Task: estimate the r2SCAN+rVV10 on rescaled r2SCAN geometries result for Cl trapped at a vacancy of Al in NiAl (Pm-3m) (remark: not checked against measurements; the small cell strains the interstitial, raising its energy; the lone vacancy reconstructs, with one Ni atom moved from its own site to a site of Al).
Answer: log10 of the vacancy concentration per host atom required to trap 50% of the Cl at 100 °C -54.9, log10 of the vacancy concentration per host atom required to trap 50% of the Cl at 400 °C -30.5 and log10 of the vacancy concentration per host atom required to trap 50% of the Cl at 800 °C -19.3

Task: estimate the RPBE on rescaled r2SCAN geometries result for vacancy-trapped chlorine in tantalum (Ta) (Im-3m) (remark: not checked against measurements).
Answer: log10 of the vacancy concentration per host atom required to trap 50% of the Cl at 100 °C -42.9, log10 of the vacancy concentration per host atom required to trap 50% of the Cl at 400 °C -24.1 and log10 of the vacancy concentration per host atom required to trap 50% of the Cl at 800 °C -15.5

Task: estimate the r2SCAN+rVV10 on rescaled r2SCAN geometries result for vacancy-trapped chlorine in tungsten (W) (Im-3m) (remark: not checked against measurements).
Answer: log10 of the vacancy concentration per host atom required to trap 50% of the Cl at 100 °C -104.5, log10 of the vacancy concentration per host atom required to trap 50% of the Cl at 400 °C -58.4 and log10 of the vacancy concentration per host atom required to trap 50% of the Cl at 800 °C -37.0

Task: estimate the r2SCAN result for chlorine trapped by the silicon vacancy in nickel monosilicide (NiSi) (Pnma) (remark: not checked against measurements; the small cell strains the interstitial, raising its energy).
Answer: log10 of the vacancy concentration per host atom required to trap 50% of the Cl at 100 °C -53.1, log10 of the vacancy concentration per host atom required to trap 50% of the Cl at 400 °C -29.5 and log10 of the vacancy concentration per host atom required to trap 50% of the Cl at 800 °C -18.5

Q: What does RPBE on rescaled r2SCAN geometries give for Cl trapped at a vacancy of Ta in TaC (Fm-3m) (remark: not checked against measurements; the small cell strains the interstitial, raising its energy)?
A: The log10 of the vacancy concentration per host atom required to trap 50% of the Cl at 100 °C is -62.0, the log10 of the vacancy concentration per host atom required to trap 50% of the Cl at 400 °C is -34.7 and the log10 of the vacancy concentration per host atom required to trap 50% of the Cl at 800 °C is -22.0.

Task: estimate the PBEsol on rescaled r2SCAN geometries result for Cl trapped at a vacancy in Pt (Fm-3m) (remark: not checked against measurements; run without spin, though r2SCAN would give the crystal moments; the small cell strains the interstitial, raising its energy).
Answer: log10 of the vacancy concentration per host atom required to trap 50% of the Cl at 100 °C -51.3, log10 of the vacancy concentration per host atom required to trap 50% of the Cl at 400 °C -29.1 and log10 of the vacancy concentration per host atom required to trap 50% of the Cl at 800 °C -18.8

Task: estimate the RPBE on rescaled r2SCAN geometries result for chlorine trapped by the nitrogen vacancy in tantalum nitride (TaN) (P-62m) (remark: not checked against measurements; the small cell strains the interstitial, raising its energy).
Answer: log10 of the vacancy concentration per host atom required to trap 50% of the Cl at 100 °C -43.9, log10 of the vacancy concentration per host atom required to trap 50% of the Cl at 400 °C -24.2 and log10 of the vacancy concentration per host atom required to trap 50% of the Cl at 800 °C -15.0